{"compound": "three-coordinated Si dangling-bond site (all three neighbours O) near the interface of SiO2 on a Si(001) substrate, interface model 3", "system": "3.6 Å into the amorphous SiO2 from interface 2, total charge 0, reaction: Si• + H2S → Si-SH + H", "method": "HSE06", "remark": "one path at one site in one model; not checked against measurements", "initial-state energy on the reaction path, measured from the bare neutral dangling bond and isolated H2S [eV]": 0.07, "energy at the top of the minimum-energy path relative to the unreacted neutral dangling bond and isolated H2S [eV]": 0.26, "energy of the final state with respect to the neutral dangling bond plus free H2S [eV]": 0.16}